amorphous In-Ga-Zn oxide (In:Ga:Zn = 1:2:1), Ga atom (bonded to 5 O at 1.89 to 2.12 Å), defect-free, quenched sample 1 by LAK on r²SCAN geometries (remark: such values missed their lab check; a learned potential made the glass) -> quadrupole interaction constant C_Q of the ⁷¹Ga nucleus -18.2 MHz
the aqueous cleavage of the Hf-O bond of Hf(OH)3-OHf(OH)3 (a cluster model of HfO2) by water, 3 further explicit waters, in pure water, hydrolysis by ωB97M-V/SMD//B3LYP-D4 (remark: this method missed its lab check; the metal has fewer neighbors than in many solids, so may react far more easily than its film; the metal may hold too few waters; ωB97M-V's barriers on metals are below measured ones; forms with a further bridge, which can be much lower, were left out) -> Gibbs energy of activation at 25 °C taken as the largest increase from the reactants or any preceding minimum 65.8 kJ mol⁻¹, lg(k/s⁻¹) per bond from Eyring theory in pure H2O at 25 °C 1.3
the gas-phase dissociative electron attachment e⁻ + ZrCp → Zr⁻ + Cp by r²SCAN-D4//ωB97X-D3(BJ) (remark: not checked against measurements; a ground state's spin is unsure; an atom's spin-orbit lowering may be too small) -> thermochemical reaction threshold ΔE(0 K) 3.62 eV
AlN(0001), with NH2 on three in four of the top Al atoms and NH3 on the rest, carrying the product of N-H* + RuO4 → N-RuO3(OH)*, reaction RuO3(OH)* + H2 → RuHO2(OH)2*, 1.00 nm² surface unit cell by r²SCAN+rVV10 (remark: other bonds change too; the polar slab has an unscreened field; the reference surface relaxed to a lower form; the surface rearranged as it relaxed) -> H-O distance of the bond formed in the reaction, in the product geometry 0.97 Å, Ru-H distance of the bond formed in the reaction, in the product geometry 1.64 Å
(111) surface of iridium carrying 3.9 Br per nm² on the terrace, etch step *IrBr2 + *Br → IrBr3(g) (the Ir is an adatom, and takes Br from the terrace), surface unit cell of 1.02 nm² by r²SCAN+rVV10 (remark: the saddle may be that of another motion) -> QTAIM charge of the reacting Br atom in the transition state -0.32 e
amorphous Si3N4 with 4.3 NH2 and 4.3 NH per nm², reaction [CH3O3S]* + Mo(CO)6 → [CH3O3S]Mo(CO)5* + CO at a full inhibitor layer of methanesulfonic acid (bound by MeSO3H + NH2* → CH3SO3* + NH3; 3.4 per nm²), 1.16 nm² cell, gas at 10 Pa by transition-state theory on r²SCAN+rVV10 (remark: not checked against measurements; its edge-sharing tetrahedra may be unusually reactive; one patch of a glass that a learned potential made; the slab has a lower form; with estimated vibrations) -> log10 of the net rate per site in s⁻¹ at 150 °C, ignoring competing reactions -9.0, log10 of the net rate per site in s⁻¹ at 250 °C, ignoring competing reactions -7.2, log10 of the net rate per site in s⁻¹ at 350 °C, ignoring competing reactions -6.0
cubic BP, substitutional titanium impurity at the boron site (Ti(B)), 1×10²⁰ cm⁻³ defects in the +1 charge state, Ti displaced from the lattice site on relaxation, without phonon–carrier scattering by r²SCAN + T-matrix and Boltzmann transport (remark: this method missed its lab check on dopants that give free carriers) -> average phonon-defect scattering rate at 1.5 THz 0.19 ns⁻¹, average phonon-defect scattering rate at 2 THz 0.64 ns⁻¹, average phonon-defect scattering rate at 3 THz 4.3 ns⁻¹, average phonon-defect scattering rate at 4 THz 36 ns⁻¹, average phonon-defect scattering rate at 6 THz 190 ns⁻¹, average phonon-defect scattering rate at 8 THz 170 ns⁻¹
isolated system of one neutral manganese atom and one neutral barium atom, zero of energy at infinitely separated atoms, lowest electronic state obtained by scalar-relativistic LDA (remark: not checked against measurements) -> interatomic potential energy U(r) at r = 2.2 Å -0.919 eV, interatomic potential energy U(r) at r = 2.4 Å -1.006 eV, interatomic potential energy U(r) at r = 2.6 Å -0.948 eV
H-Si(110) surface with each top Si atom singly terminated, etch step (*Si)(*SiH)2SiH + HCl(g) → (*Si)(*SiH)SiHCl + *SiH2 (HCl breaking the Si-Si chain bond), 1.25 nm² supercell by r²SCAN+rVV10 (remark: this method missed its lab check on barriers) -> reaction barrier measured from the adsorbed initial state 1.79 eV, ETS (relative to separated reactants) 1.65 eV, activation energy of the reverse reaction 1.52 eV, effective barrier (largest energy rise from an earlier to a later state along the pathway) 1.79 eV
amorphous Si₂N₂O with surface coverages of 1.7 nm⁻² for NH₂, 3.4 nm⁻² for OH and 3.4 nm⁻² for NH, reaction O-H* + PH2(tBu) → O-PH(tBu)* + H2 (PH2(tBu) = (tert-butyl)phosphine), 1.18 nm² surface unit cell by ωB97M-V//r²SCAN+rVV10 (remark: r2SCAN+rVV10 missed its lab check on barriers; its edge-sharing tetrahedra may be unusually reactive; one patch of a glass that a learned potential made; the slab has a lower form) -> energy barrier with respect to the adsorbed state 2.72 eV, apparent activation energy relative to the separated reactants 2.14 eV
a free-standing (001) film of 6 cation layers cut from polar orthorhombic (Pca21) ZrO2, polar axis c, with 2 × (F⁻ added on the positive face and O replaced by F on the negative face) per 27 Å² cell, faces named by its polarization as cut by one-shot HSE06 on r²SCAN+rVV10 orbitals and geometries (remark: not checked against measurements; the film left that phase as it relaxed, and what it became depends on the search; rough, as the bare film leaves this phase) -> formation energy per surface charge pair from the bare film and HF, with H₂O as byproduct (negative values are favorable) -2.931 eV
cyclo[C(CH₂CH₃)(SiCl)CHCHCHCH]* dissociation to (EtCp)* and SiCl* over Si-terminated IrSi(011) (indexed with b < a < c) by RPBE//rev-vdW-DF2 -> intrinsic activation energy of the surface step, from the adsorbed reactant 0.39 eV
TS2 for cleavage of the Si–N bond of Si(NHSiH₃)₃–NH₂ (silicon nitride cluster model) by aqueous HF, 3 further explicit waters, etchant at 1 mol/L, associative path; at this point: Si-N breaks by ωB97M-V/SMD//B3LYP-D4 -> Si(central)–N(leaving) Wiberg index 0.12, IAO partial charge of the central Si 1.81 e, IAO charge on the leaving N -0.83 e
cleavage of the Si–N bond of the silicon nitride cluster model Si(NH₂)₂F-NHSiH₃ by H₂SO₄ in aqueous solution, extra explicit H2O: 3, etchant: 1 mol/L, preassociated, mechanism: associative by LC-ωPBE-D3(BJ)/SMD//B3LYP-D4 (remark: this method missed its lab check; probably overstates the barrier, as another protonated group would leave first; ωB97M-V's Si-N barriers are far below those from measured etch rates) -> Gibbs energy of activation at 25 °C taken as the largest increase from the reactants or any preceding minimum 42.5 kJ mol⁻¹, decadic logarithm of the Eyring–Polanyi rate per bond in s⁻¹ at 25 °C with the pre-formed etchant complex at 1 mol dm⁻³ 5.3
P42/nmc-phase Hf₀.₅Zr₀.₅O₂ whose cation sites are 9.38% Zn and whose O sites are 4.69% vacant, the vacancies compensating the dopant, fully relaxed, single Zr₁₅Hf₁₄Zn₃O₆₁ SQS by r²SCAN+rVV10 (remark: the tetragonal cell is distorted, and is tetragonal only on average) -> average volume per cation 33.11 Å³
[Au(NH₃)(H₂O)₃]³⁺ complex in water, square-planar geometry, singlet state by ωB97M-V/SMD//B3LYP-D4 with no outer waters -> gold–ammonia Wiberg bond order 0.56, smallest Wiberg bond order among the Au–OH2 bonds 0.32, largest Au–water Wiberg bond order 0.40
Pca2₁ ZrO₂ with 3.12% Sr on cation sites, compensated by vacancies on 1.56% of O sites, -3% biaxially strained (111) film, disorder represented by a single Zr₃₁SrO₆₃ SQS, concerted polarization flip along the tetragonal pathway by HSE06 on r²SCAN+rVV10 geometries (remark: not checked against measurements; the tetragonal structure is distorted; the reversed state isn't stable) -> energy barrier to attain the tetragonal phase 20.7 meV per formula unit
C-type Y₂O₃, substitutional nitrogen impurity at the oxygen site (N(O)), charge +2, spin 1/2, about C1 symmetry, nucleus: Y with 5 O at 2.17 to 2.28 Å and 1 N at 2.55 Å, 2.55 Å from the atom with the most spin, mean of 2 alike by HSE (remark: the isotropic part lacks core polarization) -> ⁸⁹Y hyperfine A-tensor eigenvalue of smallest magnitude -10.9 MHz, ⁸⁹Y principal hyperfine coupling constant (intermediate in magnitude) -11.0 MHz, ⁸⁹Y HFC principal value (largest in magnitude) -19.7 MHz
single Co adatom on a 1-ML pseudomorphic Nb overlayer on Ta(110) by r²SCAN+rVV10 (remark: not checked against measurements; functionals disagree on its spin; the added element's arrangement is assumed) -> Ed (hopping, easiest direction) 0.336 eV
amorphous InGaZnO4 of low density (5.24 g/cm³), O atom (of a hydroxyl; neighbours In at 2.11 Å (which has 5 O), Zn at 2.17 Å (4 O), Zn at 2.19 Å (4 O); H at 0.973 Å; 0.97 Å from the defect) at interstitial H (charge +1; as a hydroxyl; nearest metals In at 2.6 Å, Zn at 2.7 Å, Zn at 2.7 Å, Zn at 2.7 Å and Ga at 3.3 Å) by LAK with a full core hole on r²SCAN geometries (remark: such values missed their lab check; a learned potential made the glass) -> ΔE_onset (O K-edge XAS, relative to the same atom without the defect) 2.45 eV, O K-edge absorption centroid shift relative to the same atom without the defect 0.92 eV
bare Mo(110), tetrakis(dimethylamido)hafnium adsorbed on a full inhibitor layer of butylphosphonic acid (bound by BuPO3H2 → PC4H10O3* + ½ H2; 5.9 per nm²), less one molecule per cell,, 1.54 nm² cell by rev-vdW-DF2//r²SCAN+rVV10 (remark: not checked against measurements; the reference layer relaxed to a lower form) -> molecular adsorption energy, E(surface + molecule) − E(surface) − E(molecule) -0.49 eV
Ce-doped rutile TiO₂ (1 Ce replacing Ti in 8 formula units), stress-free, space group Cm, the ideal rutile cell's axes a ≤ b, single domain at 0 K and fixed strain by GGA-PBEsol (remark: the same calculation in r2SCAN+rVV10 missed its lab check; functionals disagree on how polar it is; the cell is polar, so this may be a frozen ferroelectric's response; undoped rutile TiO2 comes out much too soft) -> minimum principal static relative permittivity 37.4, intermediate principal value of the static permittivity tensor 81.4, static relative permittivity εr (maximum principal value) 150
surface decomposition of CH₃CCH* to CH₃CC* + H* on the Al termination of RuAl(100) by optB88-vdW//rev-vdW-DF2 (remark: the same calculation in rev-vdW-DF2 missed its lab check) -> Ea,app (from the gas-phase reactant) -0.69 eV
vacancy-compensated Al-doped Hf₀.₅Zr₀.₅O₂ (monoclinic, P21/c) with 6.25% Al on cation sites and 1.56% vacancies on O sites, εxx = εyy = -2% referred to the polar phase's (111) plane, this phase's own lowest-energy orientation, one SQS realization, Hf₁₅Zr₁₅Al₂O₆₃ by r²SCAN+rVV10 (remark: the monoclinic phase is strongly distorted) -> average QTAIM atomic charge of Al 2.59 e, average QTAIM atomic charge of Hf 2.72 e, average QTAIM atomic charge of Zr 2.69 e, average QTAIM atomic charge of O -1.37 e
α-Al₂O₃, sodium in an interstitial position (Naᵢ), at the chemical-potential limit giving the lowest formation energy, Δμ(Na) = -0.23 eV (elemental reference) by r²SCAN with HSE06 band edges (remark: a lower state may be missing; not checked against measurements) -> defect formation energy at the valence band maximum (q = +1) -0.47 eV, formation energy for EF in the middle of the band gap 3.59 eV
monoclinic HfO2 (P21/c), N on O's site, on the O site with 3 Hf neighbours at a mean 2.08 Å, net spin 1 μB at charge +2 and 0 μB at charge +1, in a metastable form at charge +1 by HSE (remark: it has rearranged away from the named sites; one charge is never the lowest (negative U); such values missed their lab check) -> Franck–Condon relaxation energy in charge state +2 after a vertical transition from charge state +1 1.72 eV, Huang–Rhys factor on the q = +2 potential energy surface, starting from the q = +1 structure 67, effective phonon energy at charge +2, +2/+1 configuration coordinate 23 meV, Franck–Condon relaxation energy in charge state +1 after a vertical transition from charge state +2 1.33 eV, Huang–Rhys factor on the q = +1 potential energy surface, starting from the q = +2 structure 47, effective phonon energy at charge +1, +2/+1 configuration coordinate 24 meV
tetragonal SrTiO3 (I4/mcm), vacancy of Ti, charge -1, spin 1/2, about C1 symmetry, nucleus: O with 2 Ti at 1.86 to 2.06 Å and 3 Sr at 2.70 to 2.84 Å, 2.9 Å from the atom with the most spin by r²SCAN on HSE06 geometries (remark: this charge is never the stable one; the state is in doubt; some of the distortion may be the host's own) -> ¹⁷O CQ 1.06 MHz, Voronoi spin population of the atom 0.023 electrons
bare TiN(100) surface, C atom (bonded to H and 2 N; C-N 1.33 to 1.35 Å) of intact adsorbed 1,2,4-triazole, 0.86 nm⁻² coverage by r²SCAN+rVV10 -> bond distance R(C–H) 1.08 Å, height along the surface normal, measured from the adsorbate-free slab's topmost heavy atom 3.2 Å
amorphous SiO₂ with 4.1 OH groups per square nanometer, reaction O-H* + O-AlEt2* → (O)2AlEt* + C2H6 (later ligand exchange; following O-H* + AlEt3 → O-AlEt2* + C2H6; the grafted Al is bonded to one O and one OH of the surface), surface cell area 1.45 nm² by transition-state theory on HSE06-D3(BJ)//r²SCAN+rVV10 (remark: r2SCAN+rVV10 missed its lab check on barriers; a higher saddle may lie on the way; one patch of a glass that a learned potential made) -> log10[k(100 °C)/s⁻¹] 5.4, log10[k(200 °C)/s⁻¹] 6.8, log10[k(300 °C)/s⁻¹] 7.8, log10[k(400 °C)/s⁻¹] 8.4
(111) intrinsic stacking fault in a zinc-blende InP₀.₇₅As₀.₂₅ random alloy, no segregation by HSE06 on r²SCAN geometries (remark: the same calculation in r2SCAN missed its lab check) -> γSF 18.5 mJ/m²
Al adatom on Al-terminated D023 Al3Zr(110), bulk-terminated, minimum-surface-energy termination by RPBE + transition-state theory with r²SCAN vibrations (remark: the same calculation in r2SCAN missed its lab check on pure metals' adatoms) -> log10 D_defect (cm²/s) at 300 °C, ∥ [1̄10] -7.8, log10 of the surface diffusion coefficient for mass transport times layer thickness, δD_s in cm³/s, at 100 °C along [1̄10] for the stoichiometric crystal -22.9, log10 of the surface diffusion coefficient for mass transport times layer thickness, δD_s in cm³/s, at 300 °C along [1̄10] for the stoichiometric crystal -17.9, log10 of the surface diffusion coefficient for mass transport times layer thickness, δD_s in cm³/s, at 400 °C along [1̄10] for the stoichiometric crystal -16.6
TiCl₄ on Pt(111) with one fcc-hollow O per four surface Pt atoms in a (2×2) arrangement, molecular adsorption, coverage 0.94 nm⁻² by vdW-DF2 (remark: not checked against measurements; a bond of the surface opens) -> ΔE_ads (negative means binding) -1.07 eV